## Au<sub>2</sub>SbTe (P-6m2)
MACE-MPA-0 (machine-learned potential) results
remark: without LO-TO splitting
highest phonon wavenumber at q = 0 (without LO–TO splitting): 123 cm^-1

## Mg<sub>2</sub>Si<sub>2</sub>PSbAs<sub>2</sub> (C2), ε<sub>biax</sub> = -3% in the (001) plane
MACE-MPA-0 (machine-learned potential) results
mean atomic volume: 23.8 Å³/atom